Calculated properties

MgTaPt₂ (space group P4/mmm, no. 123) was studied in PBEsol, where its volume per atom equals 16 A^3/atom.
PbSi₄C₅ (space group P3m1, no. 156) was studied in LDA, where its volume per atom equals 12 A^3/atom.
ZrNbAl4 (space group F-43m) was studied in PET-OMat-S (machine-learned potential), where its volume per atom equals 17 A^3/atom.
Within PBEsol, TaRu₂Si (space group P4/mmm, no. 123) is found to have a volume per atom of 14 A^3/atom.
Ga₃P₂As (space group P3m1, no. 156) (-1.5% biaxial strain in the (0001) plane) was studied in PET-OMAD-S (machine-learned potential), where its volume per atom equals 20 A^3/atom.
Y3PdLi2 (space group P4/mmm) was studied in BEEF-vdW, where its volume per atom equals 24 A^3/atom.
Within HSE06, Ba2SrO3 (space group Cmcm) (at 3 GPa) is found to have a volume per atom of 19 A^3/atom.
Within SevenNet-l3i5 (machine-learned potential), Pb₂AlTaO₆ (space group Fm3̄m, no. 225) (-2% biaxial strain in the (001) plane) is found to have a volume per atom of 12 A^3/atom.
MnFeNi₄ (space group Pmmm, no. 47) was studied in MACE-MPA-0 (machine-learned potential), where its volume per atom equals 11 A^3/atom.
BaCa2La (space group P4/mmm) was studied in BLYP (remark: doubtful: it relaxed to a cell whose proportions differ from the given one's by over 8%), where its volume per atom equals 45 A^3/atom.
Within PBEsol, Cr₅Pt (space group Cmmm, no. 65) (remark: doubtful) is found to have a volume per atom of 12 A^3/atom.
Within optB86b-vdW, PdInNiSn₂ (space group P3m1, no. 156) is found to have a volume per atom of 20 A^3/atom.